Relaxed structures from a DFT study of a neutral S atom on C's site in H-covered diamond(110)

They can include metastable forms and reference structures, such as a clean host or a free molecule. Learned potentials proposed many of the starting structures, and made any amorphous part.

A slab (C191H48S), relaxed in r2SCAN+rVV10 with the first 48 atoms held:
240
Lattice="10.0618 0 0 0 10.6722 0 0 0 22.5" pbc="T T F"
H 0 0.266 6
H 2.515 0.266 6
H 5.031 0.266 6
H 7.546 0.266 6
H 1.258 2.402 6
H 3.773 2.402 6
H 6.289 2.402 6
H 8.804 2.402 6
H 0 3.823 6
H 2.515 3.823 6
H 5.031 3.823 6
H 7.546 3.823 6
H 1.258 5.96 6
H 3.773 5.96 6
H 6.289 5.96 6
H 8.804 5.96 6
H 0 7.381 6
H 2.515 7.381 6
H 5.031 7.381 6
H 7.546 7.381 6
H 1.258 9.517 6
H 3.773 9.517 6
H 6.289 9.517 6
H 8.804 9.517 6
C 0 0.889 6.882
C 2.515 0.889 6.882
C 5.031 0.889 6.882
C 7.546 0.889 6.882
C 1.258 1.779 6.882
C 3.773 1.779 6.882
C 6.289 1.779 6.882
C 8.804 1.779 6.882
C 0 4.447 6.882
C 2.515 4.447 6.882
C 5.031 4.447 6.882
C 7.546 4.447 6.882
C 1.258 5.336 6.882
C 3.773 5.336 6.882
C 6.289 5.336 6.882
C 8.804 5.336 6.882
C 0 8.004 6.882
C 2.515 8.004 6.882
C 5.031 8.004 6.882
C 7.546 8.004 6.882
C 1.258 8.893 6.882
C 3.773 8.893 6.882
C 6.289 8.893 6.882
C 8.804 8.893 6.882
C 0 -0.001 8.129
C 1.256 2.669 8.129
C 3.77 2.667 8.119
C 6.292 2.668 8.119
C 8.806 2.669 8.129
C 0 3.556 8.129
C 2.513 3.555 8.125
C 5.031 3.553 8.094
C 7.549 3.555 8.125
C 1.256 6.228 8.129
C 3.77 6.231 8.125
C 6.292 6.232 8.125
C 8.806 6.229 8.129
C 0 7.116 8.13
C 2.513 7.117 8.129
C 5.031 7.115 8.13
C 7.549 7.117 8.129
C 1.256 9.785 8.128
C 3.773 9.783 8.129
C 6.289 9.783 8.129
C 8.806 9.785 8.128
C 2.513 10.668 8.127
C 5.031 10.668 8.128
C 7.549 10.668 8.127
C 5.031 4.451 9.33
C 0 0.889 9.392
C 2.51 0.883 9.388
C 5.031 0.883 9.389
C 7.551 0.883 9.388
C 1.256 1.778 9.391
C 3.764 1.765 9.378
C 6.297 1.765 9.378
C 8.806 1.778 9.391
C 0 4.446 9.392
C 2.51 4.447 9.387
C 7.552 4.447 9.386
C 1.254 5.339 9.391
C 3.765 5.338 9.379
C 6.297 5.338 9.379
C 8.808 5.339 9.391
C 0 8.007 9.393
C 2.511 8.01 9.39
C 5.031 8.006 9.392
C 7.55 8.01 9.39
C 1.256 8.899 9.392
C 3.772 8.897 9.394
C 6.289 8.897 9.394
C 8.806 8.899 9.392
C 5.031 3.494 10.483
C 3.756 2.649 10.628
C 6.306 2.649 10.628
C 2.507 3.559 10.646
C 7.555 3.559 10.646
C 3.758 6.243 10.638
C 6.304 6.243 10.639
C 2.503 7.128 10.65
C 7.558 7.127 10.65
C 0 0.004 10.656
C 2.516 0.003 10.656
C 5.031 0.002 10.656
C 7.546 0.003 10.656
C 1.254 2.666 10.654
C 8.808 2.666 10.653
C 0 3.559 10.654
C 1.251 6.227 10.653
C 8.81 6.227 10.653
C 0 7.12 10.654
C 5.031 7.12 10.659
C 1.257 9.786 10.657
C 3.773 9.785 10.657
C 6.289 9.785 10.657
C 8.805 9.786 10.657
C 0 0.892 11.919
C 2.516 0.894 11.922
C 5.031 0.892 11.923
C 7.546 0.894 11.922
C 1.258 1.783 11.921
C 3.781 1.785 11.926
C 6.281 1.785 11.926
C 8.804 1.783 11.921
C 0 4.445 11.921
C 2.473 4.44 11.924
S 5.03 4.402 11.942
C 7.589 4.44 11.924
C 1.237 5.339 11.921
C 8.825 5.339 11.921
C 3.651 5.4 11.925
C 6.411 5.399 11.925
C 0 8.007 11.919
C 2.513 8.01 11.92
C 5.031 8.007 11.921
C 7.549 8.01 11.92
C 1.256 8.899 11.919
C 3.772 8.898 11.92
C 6.289 8.898 11.92
C 8.805 8.899 11.919
C 0 0.005 13.18
C 2.516 0.004 13.183
C 5.031 0.004 13.186
C 7.546 0.004 13.183
C 3.755 2.649 13.225
C 6.307 2.649 13.225
C 1.254 2.665 13.189
C 8.808 2.665 13.189
C 0 3.56 13.187
C 2.507 3.56 13.202
C 7.555 3.56 13.202
C 1.252 6.227 13.187
C 3.758 6.241 13.21
C 6.303 6.241 13.209
C 8.81 6.226 13.187
C 0 7.12 13.183
C 2.503 7.128 13.192
C 5.031 7.119 13.183
C 7.558 7.128 13.192
C 1.257 9.786 13.18
C 3.773 9.785 13.182
C 6.289 9.785 13.182
C 8.805 9.786 13.18
C 5.031 3.5 13.383
C 0 0.891 14.447
C 0 8.011 14.444
C 5.031 8.01 14.449
C 1.255 8.897 14.444
C 3.772 8.893 14.446
C 6.29 8.893 14.445
C 8.807 8.897 14.444
C 2.51 0.885 14.457
C 5.031 0.886 14.461
C 7.552 0.885 14.457
C 1.256 1.774 14.452
C 3.764 1.762 14.481
C 6.298 1.762 14.481
C 8.806 1.774 14.452
C 0 4.451 14.453
C 2.51 4.451 14.468
C 7.552 4.45 14.468
C 1.254 5.337 14.454
C 3.765 5.335 14.485
C 6.297 5.335 14.485
C 8.807 5.337 14.454
C 2.51 8.015 14.45
C 7.551 8.015 14.45
C 5.031 4.456 14.566
C 1.254 2.684 15.686
C 3.764 2.676 15.719
C 6.298 2.676 15.72
C 8.808 2.684 15.686
C 0 3.54 15.684
C 2.509 3.538 15.699
C 7.553 3.538 15.699
C 1.255 6.25 15.683
C 8.807 6.25 15.683
C 3.767 6.257 15.701
C 6.295 6.257 15.701
C 0 7.104 15.678
C 2.509 7.108 15.685
C 5.031 7.106 15.686
C 7.553 7.108 15.686
C 1.254 9.799 15.679
C 3.772 9.796 15.682
C 6.29 9.796 15.681
C 8.808 9.799 15.679
C 2.511 10.647 15.685
C 5.031 10.648 15.688
C 7.551 10.647 15.685
C 0 10.655 15.679
C 5.031 3.531 15.778
H 0 0.575 16.596
H 2.511 0.566 16.604
H 5.031 0.567 16.607
H 7.55 0.566 16.604
H 1.25 2.091 16.603
H 3.739 2.082 16.637
H 6.323 2.083 16.638
H 8.812 2.091 16.603
H -0.001 4.131 16.603
H 2.504 4.128 16.621
H 7.559 4.128 16.621
H 1.254 5.659 16.602
H 3.77 5.671 16.626
H 6.292 5.67 16.626
H 8.807 5.659 16.602
H 0 7.697 16.594
H 2.502 7.703 16.601
H 5.03 7.704 16.6
H 7.561 7.703 16.601
H 1.248 9.203 16.594
H 3.771 9.2 16.597
H 6.291 9.2 16.596
H 8.813 9.203 16.594
H 5.031 4.068 16.741

A slab (C191H48S), relaxed in r2SCAN+rVV10 with the first 48 atoms held:
240
Lattice="10.0618 0 0 0 10.6722 0 0 0 22.5" pbc="T T F"
H 0 0.266 6
H 2.515 0.266 6
H 5.031 0.266 6
H 7.546 0.266 6
H 1.258 2.402 6
H 3.773 2.402 6
H 6.289 2.402 6
H 8.804 2.402 6
H 0 3.823 6
H 2.515 3.823 6
H 5.031 3.823 6
H 7.546 3.823 6
H 1.258 5.96 6
H 3.773 5.96 6
H 6.289 5.96 6
H 8.804 5.96 6
H 0 7.381 6
H 2.515 7.381 6
H 5.031 7.381 6
H 7.546 7.381 6
H 1.258 9.517 6
H 3.773 9.517 6
H 6.289 9.517 6
H 8.804 9.517 6
C 0 0.889 6.882
C 2.515 0.889 6.882
C 5.031 0.889 6.882
C 7.546 0.889 6.882
C 1.258 1.779 6.882
C 3.773 1.779 6.882
C 6.289 1.779 6.882
C 8.804 1.779 6.882
C 0 4.447 6.882
C 2.515 4.447 6.882
C 5.031 4.447 6.882
C 7.546 4.447 6.882
C 1.258 5.336 6.882
C 3.773 5.336 6.882
C 6.289 5.336 6.882
C 8.804 5.336 6.882
C 0 8.004 6.882
C 2.515 8.004 6.882
C 5.031 8.004 6.882
C 7.546 8.004 6.882
C 1.258 8.893 6.882
C 3.773 8.893 6.882
C 6.289 8.893 6.882
C 8.804 8.893 6.882
C 1.255 2.668 8.131
C 3.765 2.668 8.121
C 6.297 2.668 8.121
C 8.807 2.668 8.131
C 5.031 3.546 8.075
C 0 3.557 8.131
C 2.51 3.556 8.127
C 7.552 3.556 8.127
C 1.256 6.228 8.13
C 3.764 6.241 8.119
C 6.298 6.241 8.119
C 8.806 6.228 8.13
C 0 7.114 8.132
C 2.511 7.119 8.129
C 5.031 7.119 8.131
C 7.551 7.119 8.129
C 1.256 9.78 8.131
C 3.773 9.782 8.133
C 6.289 9.782 8.133
C 8.805 9.78 8.131
C 0 10.668 8.131
C 2.512 10.665 8.129
C 5.031 10.67 8.131
C 7.55 10.665 8.129
C 5.031 4.507 9.237
C 0 0.884 9.396
C 2.503 0.876 9.392
C 5.031 0.884 9.402
C 7.559 0.876 9.392
C 1.251 1.777 9.395
C 3.756 1.761 9.383
C 6.305 1.761 9.383
C 8.811 1.777 9.395
C 0 4.446 9.396
C 2.506 4.446 9.389
C 7.556 4.446 9.389
C 1.254 5.34 9.396
C 8.808 5.34 9.396
C 3.754 5.357 9.375
C 6.307 5.357 9.375
C 0 8.001 9.398
C 2.516 8.002 9.398
C 5.031 8.003 9.399
C 7.546 8.002 9.398
C 1.257 8.892 9.398
C 3.773 8.893 9.399
C 6.289 8.893 9.399
C 8.805 8.892 9.398
C 3.649 2.606 10.666
C 6.413 2.606 10.666
C 1.236 2.666 10.663
C 8.826 2.666 10.663
C 0 3.56 10.662
C 2.471 3.565 10.665
S 5.031 3.599 10.667
C 7.591 3.565 10.665
C 1.258 6.223 10.663
C 3.78 6.221 10.667
C 6.282 6.221 10.667
C 8.804 6.223 10.663
C 0 7.114 10.662
C 2.516 7.112 10.664
C 5.031 7.114 10.665
C 7.546 7.112 10.664
C 1.256 9.778 10.661
C 3.772 9.78 10.662
C 6.29 9.78 10.662
C 8.806 9.778 10.661
C 0 10.67 10.661
C 2.512 10.667 10.662
C 5.031 10.669 10.663
C 7.549 10.667 10.662
C 0 0.885 11.927
C 2.503 0.878 11.934
C 5.031 0.886 11.926
C 7.559 0.878 11.934
C 1.251 1.778 11.93
C 8.811 1.778 11.93
C 0 4.446 11.93
C 2.506 4.446 11.944
C 7.556 4.446 11.944
C 1.254 5.34 11.932
C 8.808 5.34 11.932
C 0 8.001 11.925
C 2.516 8.002 11.928
C 5.031 8.003 11.93
C 7.546 8.002 11.928
C 1.257 8.891 11.925
C 3.773 8.892 11.926
C 6.289 8.892 11.926
C 8.805 8.891 11.925
C 3.757 1.763 11.951
C 6.305 1.763 11.951
C 3.756 5.356 11.966
C 6.306 5.356 11.966
C 5.031 4.51 12.121
C 5.031 0 13.191
C 1.254 2.666 13.194
C 3.765 2.668 13.215
C 6.297 2.668 13.215
C 8.808 2.666 13.194
C 0 3.559 13.192
C 2.51 3.559 13.204
C 7.552 3.559 13.204
C 1.256 6.226 13.193
C 3.765 6.238 13.216
C 6.297 6.238 13.216
C 8.806 6.226 13.193
C 0 7.116 13.19
C 2.511 7.122 13.198
C 5.031 7.122 13.199
C 7.551 7.122 13.198
C 1.256 9.778 13.188
C 3.772 9.781 13.188
C 6.29 9.781 13.188
C 8.806 9.778 13.188
C 0 10.67 13.187
C 2.511 10.667 13.192
C 7.551 10.667 13.192
C 5.031 3.555 13.276
C 0 0.89 14.451
C 2.512 0.889 14.457
C 5.031 0.891 14.457
C 7.55 0.889 14.457
C 1.256 1.774 14.455
C 3.77 1.772 14.468
C 6.292 1.772 14.468
C 8.806 1.774 14.455
C 0 4.451 14.457
C 2.513 4.451 14.47
C 5.031 4.453 14.527
C 7.549 4.451 14.47
C 1.256 5.335 14.459
C 3.77 5.337 14.485
C 6.292 5.337 14.485
C 8.805 5.335 14.459
C 0 8.007 14.452
C 2.512 8.012 14.457
C 5.031 8.011 14.459
C 7.549 8.012 14.457
C 1.255 8.891 14.452
C 3.772 8.893 14.454
C 6.289 8.893 14.454
C 8.806 8.891 14.452
C 1.255 2.684 15.688
C 3.768 2.68 15.706
C 6.294 2.68 15.706
C 8.807 2.684 15.688
C 0 3.539 15.687
C 2.512 3.538 15.698
C 5.031 3.534 15.741
C 7.55 3.538 15.698
C 1.256 6.247 15.689
C 8.806 6.247 15.689
C 3.769 6.253 15.706
C 6.292 6.253 15.706
C 0 7.1 15.685
C 2.511 7.104 15.692
C 5.031 7.105 15.695
C 7.55 7.104 15.692
C 1.255 9.8 15.684
C 3.772 9.801 15.685
C 6.29 9.801 15.685
C 8.806 9.8 15.684
C 0 10.654 15.683
C 2.513 10.652 15.687
C 5.031 10.653 15.687
C 7.549 10.652 15.687
H 0 0.577 16.599
H 2.511 0.573 16.604
H 5.031 0.576 16.604
H 7.55 0.573 16.604
H 1.252 2.089 16.604
H 3.754 2.082 16.62
H 6.308 2.082 16.62
H 8.81 2.089 16.604
H 0 4.131 16.606
H 2.51 4.127 16.62
H 7.552 4.127 16.62
H 1.257 5.655 16.608
H 3.772 5.668 16.632
H 6.29 5.668 16.632
H 8.805 5.655 16.608
H 0 7.694 16.602
H 2.504 7.699 16.608
H 5.031 7.701 16.611
H 7.558 7.699 16.608
H 1.253 9.206 16.6
H 3.773 9.206 16.601
H 6.289 9.206 16.601
H 8.808 9.206 16.6
H 5.031 4.093 16.687

A slab (C191H48S, net moment 2 μB), relaxed in r2SCAN+rVV10 with the first 48 atoms held:
240
Lattice="10.0618 0 0 0 10.6722 0 0 0 22.5" pbc="T T F"
H 0 0.266 6
H 2.515 0.266 6
H 5.031 0.266 6
H 7.546 0.266 6
H 1.258 2.402 6
H 3.773 2.402 6
H 6.289 2.402 6
H 8.804 2.402 6
H 0 3.823 6
H 2.515 3.823 6
H 5.031 3.823 6
H 7.546 3.823 6
H 1.258 5.96 6
H 3.773 5.96 6
H 6.289 5.96 6
H 8.804 5.96 6
H 0 7.381 6
H 2.515 7.381 6
H 5.031 7.381 6
H 7.546 7.381 6
H 1.258 9.517 6
H 3.773 9.517 6
H 6.289 9.517 6
H 8.804 9.517 6
C 0 0.889 6.882
C 2.515 0.889 6.882
C 5.031 0.889 6.882
C 7.546 0.889 6.882
C 1.258 1.779 6.882
C 3.773 1.779 6.882
C 6.289 1.779 6.882
C 8.804 1.779 6.882
C 0 4.447 6.882
C 2.515 4.447 6.882
C 5.031 4.447 6.882
C 7.546 4.447 6.882
C 1.258 5.336 6.882
C 3.773 5.336 6.882
C 6.289 5.336 6.882
C 8.804 5.336 6.882
C 0 8.004 6.882
C 2.515 8.004 6.882
C 5.031 8.004 6.882
C 7.546 8.004 6.882
C 1.258 8.893 6.882
C 3.773 8.893 6.882
C 6.289 8.893 6.882
C 8.804 8.893 6.882
C 1.254 2.668 8.131
C 3.765 2.668 8.122
C 6.297 2.668 8.122
C 8.808 2.667 8.131
C 5.031 3.547 8.076
C 0 3.557 8.131
C 2.509 3.555 8.127
C 7.552 3.555 8.127
C 1.256 6.228 8.13
C 3.764 6.241 8.12
C 6.298 6.241 8.12
C 8.806 6.228 8.13
C 0 7.115 8.132
C 2.511 7.119 8.129
C 5.031 7.119 8.131
C 7.551 7.12 8.129
C 1.256 9.78 8.131
C 3.772 9.782 8.133
C 6.289 9.782 8.133
C 8.806 9.78 8.131
C 0 10.668 8.131
C 2.512 10.665 8.129
C 5.031 10.67 8.131
C 7.55 10.665 8.129
C 5.031 4.505 9.234
C 0 0.884 9.395
C 2.503 0.876 9.391
C 5.031 0.885 9.402
C 7.559 0.876 9.391
C 1.251 1.777 9.394
C 3.756 1.761 9.383
C 6.306 1.761 9.383
C 8.811 1.777 9.395
C 0 4.446 9.395
C 2.505 4.446 9.389
C 7.557 4.446 9.389
C 1.253 5.34 9.395
C 8.808 5.34 9.395
C 3.755 5.355 9.373
C 6.307 5.356 9.373
C 0 8.001 9.398
C 2.516 8.002 9.398
C 5.031 8.003 9.398
C 7.546 8.002 9.398
C 1.257 8.892 9.398
C 3.773 8.893 9.398
C 6.289 8.893 9.398
C 8.805 8.892 9.398
C 3.646 2.607 10.667
C 6.416 2.608 10.667
C 1.235 2.666 10.662
C 8.827 2.666 10.662
C 0 3.56 10.662
C 2.469 3.564 10.665
S 5.03 3.598 10.667
C 7.592 3.564 10.665
C 1.258 6.223 10.662
C 3.781 6.221 10.667
C 6.281 6.221 10.667
C 8.804 6.223 10.663
C 0 7.114 10.662
C 2.516 7.112 10.663
C 5.031 7.114 10.664
C 7.546 7.112 10.663
C 1.256 9.778 10.661
C 3.772 9.78 10.662
C 6.29 9.78 10.662
C 8.806 9.778 10.661
C 0 10.67 10.661
C 2.512 10.667 10.662
C 5.031 10.67 10.663
C 7.549 10.667 10.662
C 0 0.885 11.926
C 2.503 0.877 11.934
C 5.031 0.887 11.925
C 7.559 0.878 11.934
C 1.251 1.778 11.929
C 8.811 1.778 11.929
C 0 4.446 11.929
C 2.506 4.446 11.943
C 7.556 4.446 11.943
C 1.254 5.34 11.931
C 8.808 5.34 11.931
C 0 8.001 11.925
C 2.516 8.002 11.927
C 5.031 8.003 11.929
C 7.546 8.002 11.927
C 1.257 8.891 11.924
C 3.773 8.892 11.926
C 6.289 8.893 11.926
C 8.805 8.891 11.924
C 3.756 1.763 11.95
C 6.305 1.763 11.95
C 3.756 5.354 11.965
C 6.306 5.354 11.965
C 5.031 4.507 12.121
C 5.031 0 13.19
C 1.254 2.666 13.193
C 3.764 2.667 13.215
C 6.298 2.667 13.215
C 8.808 2.666 13.193
C 0 3.559 13.191
C 2.509 3.559 13.203
C 7.552 3.559 13.202
C 1.256 6.226 13.192
C 3.765 6.238 13.215
C 6.297 6.238 13.215
C 8.806 6.226 13.193
C 0 7.116 13.189
C 2.511 7.122 13.197
C 5.031 7.121 13.198
C 7.551 7.122 13.197
C 1.256 9.778 13.187
C 3.772 9.781 13.187
C 6.29 9.781 13.187
C 8.806 9.778 13.187
C 0 10.67 13.187
C 2.511 10.667 13.192
C 7.551 10.667 13.192
C 5.031 3.555 13.278
C 0 0.889 14.451
C 2.512 0.888 14.456
C 5.031 0.891 14.456
C 7.55 0.888 14.456
C 1.256 1.774 14.454
C 3.769 1.771 14.467
C 6.293 1.771 14.467
C 8.806 1.773 14.453
C 0 4.45 14.456
C 2.512 4.451 14.468
C 5.031 4.451 14.525
C 7.549 4.451 14.468
C 1.256 5.335 14.457
C 3.769 5.336 14.483
C 6.292 5.336 14.482
C 8.806 5.335 14.458
C 0 8.007 14.451
C 2.512 8.012 14.456
C 5.031 8.011 14.457
C 7.55 8.012 14.456
C 1.255 8.891 14.451
C 3.772 8.893 14.453
C 6.289 8.893 14.452
C 8.806 8.891 14.451
C 1.255 2.683 15.687
C 3.768 2.679 15.705
C 6.294 2.679 15.705
C 8.807 2.683 15.687
C 0 3.539 15.686
C 2.511 3.537 15.696
C 5.031 3.532 15.741
C 7.551 3.537 15.696
C 1.256 6.247 15.688
C 8.806 6.247 15.688
C 3.769 6.253 15.704
C 6.293 6.253 15.704
C 0 7.1 15.684
C 2.511 7.104 15.691
C 5.031 7.105 15.694
C 7.551 7.104 15.691
C 1.255 9.799 15.683
C 3.772 9.801 15.684
C 6.29 9.801 15.684
C 8.807 9.799 15.683
C 0 10.654 15.683
C 2.512 10.651 15.686
C 5.031 10.653 15.686
C 7.549 10.651 15.686
H 0 0.575 16.599
H 2.511 0.571 16.604
H 5.031 0.574 16.603
H 7.551 0.571 16.603
H 1.251 2.089 16.603
H 3.752 2.08 16.618
H 6.31 2.08 16.618
H 8.811 2.088 16.603
H 0 4.13 16.604
H 2.508 4.127 16.617
H 7.554 4.127 16.616
H 1.256 5.655 16.606
H 3.77 5.667 16.628
H 6.291 5.667 16.628
H 8.806 5.655 16.606
H 0 7.694 16.6
H 2.504 7.7 16.606
H 5.031 7.701 16.608
H 7.558 7.7 16.606
H 1.253 9.206 16.6
H 3.772 9.206 16.601
H 6.29 9.206 16.6
H 8.809 9.206 16.6
H 5.031 4.094 16.683

A slab (C191H47S, net moment 1 μB), relaxed in r2SCAN+rVV10 with the first 48 atoms held:
239
Lattice="10.0618 0 0 0 10.6722 0 0 0 22.5" pbc="T T F"
H 0 0.266 6
H 2.515 0.266 6
H 5.031 0.266 6
H 7.546 0.266 6
H 1.258 2.402 6
H 3.773 2.402 6
H 6.289 2.402 6
H 8.804 2.402 6
H 0 3.823 6
H 2.515 3.823 6
H 5.031 3.823 6
H 7.546 3.823 6
H 1.258 5.96 6
H 3.773 5.96 6
H 6.289 5.96 6
H 8.804 5.96 6
H 0 7.381 6
H 2.515 7.381 6
H 5.031 7.381 6
H 7.546 7.381 6
H 1.258 9.517 6
H 3.773 9.517 6
H 6.289 9.517 6
H 8.804 9.517 6
C 0 0.889 6.882
C 2.515 0.889 6.882
C 5.031 0.889 6.882
C 7.546 0.889 6.882
C 1.258 1.779 6.882
C 3.773 1.779 6.882
C 6.289 1.779 6.882
C 8.804 1.779 6.882
C 0 4.447 6.882
C 2.515 4.447 6.882
C 5.031 4.447 6.882
C 7.546 4.447 6.882
C 1.258 5.336 6.882
C 3.773 5.336 6.882
C 6.289 5.336 6.882
C 8.804 5.336 6.882
C 0 8.004 6.882
C 2.515 8.004 6.882
C 5.031 8.004 6.882
C 7.546 8.004 6.882
C 1.258 8.893 6.882
C 3.773 8.893 6.882
C 6.289 8.893 6.882
C 8.804 8.893 6.882
C 1.258 2.67 8.125
C 3.773 2.67 8.126
C 6.289 2.67 8.126
C 8.804 2.67 8.125
C 0 3.555 8.125
C 2.516 3.555 8.126
C 5.031 3.555 8.124
C 7.546 3.555 8.126
C 1.258 6.227 8.125
C 3.773 6.227 8.125
C 6.289 6.227 8.125
C 8.804 6.227 8.125
C 0 7.113 8.125
C 2.516 7.113 8.125
C 5.031 7.113 8.125
C 7.546 7.113 8.125
C 1.258 9.785 8.125
C 3.773 9.785 8.126
C 6.288 9.785 8.126
C 8.804 9.785 8.125
C 0 10.671 8.125
C 2.516 10.671 8.126
C 5.031 10.671 8.126
C 7.546 10.671 8.126
C 0 0.889 9.383
C 2.516 0.889 9.385
C 5.031 0.89 9.387
C 7.546 0.889 9.385
C 1.258 1.779 9.384
C 3.773 1.779 9.387
C 6.289 1.779 9.387
C 8.804 1.779 9.384
C 0 4.446 9.383
C 2.516 4.446 9.384
C 5.031 4.446 9.381
C 7.546 4.446 9.384
C 1.258 5.336 9.383
C 3.773 5.336 9.382
C 6.289 5.336 9.382
C 8.804 5.336 9.383
C 0 8.004 9.383
C 2.516 8.005 9.383
C 5.031 8.005 9.384
C 7.546 8.005 9.383
C 1.258 8.894 9.383
C 3.774 8.895 9.384
C 6.288 8.895 9.384
C 8.804 8.894 9.383
C 0 0 10.64
C 2.516 0.001 10.643
C 5.031 0.002 10.646
C 7.546 0.001 10.643
C 1.258 2.667 10.642
C 3.774 2.668 10.647
C 6.288 2.668 10.647
C 8.804 2.667 10.642
C 0 3.556 10.641
C 2.516 3.556 10.643
C 5.031 3.557 10.638
C 7.546 3.556 10.643
C 1.258 6.224 10.64
C 3.773 6.226 10.639
C 6.289 6.226 10.639
C 8.804 6.224 10.64
C 0 7.114 10.64
C 2.516 7.115 10.639
C 5.031 7.115 10.641
C 7.546 7.115 10.639
C 1.258 9.784 10.64
C 3.774 9.784 10.643
C 6.288 9.784 10.643
C 8.804 9.784 10.64
C 0 0.888 11.899
C 2.516 0.89 11.904
C 5.031 0.892 11.908
C 7.545 0.89 11.904
C 1.258 1.778 11.9
C 3.774 1.78 11.912
C 6.288 1.78 11.912
C 8.804 1.778 11.9
C 0 4.445 11.897
C 2.516 4.444 11.901
C 5.031 4.446 11.887
C 7.546 4.444 11.901
C 1.259 5.334 11.898
C 3.772 5.336 11.896
C 6.289 5.336 11.896
C 8.803 5.334 11.898
C 0 8.002 11.896
C 2.515 8.007 11.896
C 5.031 8.006 11.898
C 7.547 8.007 11.896
C 1.258 8.894 11.896
C 3.774 8.896 11.9
C 6.288 8.896 11.9
C 8.804 8.894 11.896
C 3.766 6.232 13.147
C 6.295 6.232 13.147
C 2.516 -0.001 13.16
C 5.031 0.006 13.168
C 7.546 -0.001 13.16
C 1.258 2.665 13.157
C 3.775 2.672 13.178
C 6.287 2.672 13.178
C 8.804 2.665 13.157
C 0 3.557 13.154
C 2.517 3.556 13.163
C 5.031 3.562 13.165
C 7.545 3.556 13.163
C 1.259 6.223 13.153
C 8.803 6.223 13.153
C 0 7.109 13.151
C 2.514 7.117 13.15
C 5.031 7.116 13.154
C 7.548 7.117 13.15
C 1.257 9.778 13.154
C 3.774 9.784 13.162
C 6.288 9.784 13.162
C 8.805 9.778 13.154
C 0 10.669 13.154
C 5.031 4.527 14.306
C 0 0.884 14.416
C 2.51 0.885 14.427
C 5.031 0.897 14.442
C 7.552 0.885 14.427
C 1.252 1.771 14.418
C 3.776 1.781 14.446
C 6.286 1.781 14.446
C 8.81 1.771 14.418
C 2.519 4.444 14.421
C 7.543 4.444 14.421
C 0 4.453 14.409
C 1.26 5.332 14.414
C 3.777 5.33 14.413
C 6.285 5.33 14.413
C 8.802 5.332 14.414
C 0 7.997 14.408
C 2.516 8.002 14.414
C 5.031 8.004 14.417
C 7.546 8.002 14.414
C 1.255 8.879 14.408
C 3.775 8.887 14.419
C 6.287 8.887 14.419
C 8.807 8.879 14.408
C 1.232 2.691 15.642
C 8.83 2.691 15.642
C 0 3.548 15.635
C 1.258 6.241 15.645
C 3.776 6.236 15.645
C 6.286 6.236 15.645
C 8.804 6.241 15.645
C 0 7.092 15.642
C 2.518 7.09 15.645
C 5.031 7.09 15.646
C 7.544 7.09 15.645
C 1.251 9.777 15.637
C 8.811 9.777 15.637
C 0 10.637 15.642
C 2.502 10.625 15.649
C 7.56 10.625 15.649
C 2.48 3.542 15.66
C 7.582 3.542 15.66
C 3.772 9.792 15.655
C 6.29 9.792 15.655
C 5.031 10.653 15.666
C 3.629 2.573 15.76
C 6.433 2.573 15.76
H 3.347 1.865 16.526
H 6.715 1.865 16.526
S 5.031 3.374 16.526
H 2.464 0.512 16.585
H 7.598 0.512 16.585
H 0 0.553 16.563
H 5.031 0.583 16.584
H 1.223 2.1 16.562
H 8.839 2.1 16.562
H 0 4.142 16.552
H 2.46 4.141 16.573
H 7.602 4.141 16.573
H 1.256 5.648 16.562
H 3.79 5.626 16.551
H 6.272 5.626 16.551
H 8.806 5.648 16.562
H 0 7.69 16.557
H 2.52 7.686 16.561
H 5.031 7.684 16.564
H 7.542 7.686 16.561
H 1.247 9.178 16.551
H 3.774 9.19 16.567
H 6.288 9.19 16.567
H 8.815 9.178 16.551
